{"compound": "monoclinic hafnium oxide", "space_group": "P21/c", "system": "N–Si complex (N_i–Si_Hf)", "method": "r²SCAN", "(3+/5+) thermodynamic transition level above the valence band edge [eV]": -0.32, "(2+/3+) thermodynamic transition level above the valence band edge [eV]": 0.72, "(+/2+) thermodynamic transition level above the valence band edge [eV]": 1.50, "(-/+) thermodynamic transition level above the valence band edge [eV]": 1.82}
{"compound": "LaPS", "space_group": "Pnma", "system": "F-on-S substitution, 4c site (0.01, 0.25, 0.31), most favorable growth conditions for this defect", "method": "r2SCAN with HSE06 band edges", "remark": "further charges may be stable", "defect formation energy of the +1 charge state for EF at the valence band edge [eV]": 0.05}
{"compound": "K2NiF4-type calcium orthogermanate", "system": "(001) surface plane, top layer O, then Ca", "method": "r²SCAN", "bulk CBM minus lowest unoccupied surface-state energy [eV]": 0.39, "isotropic surface stress f (tensile positive) [N/m]": 1.7}
{"compound": "BaNb0.5Sn0.5O3", "space_group": "Pm-3m", "system": "disordered solid solution", "method": "r²SCAN", "mean magnitude of ms(Nb) inside atomic spheres [μ_B]": 0.38}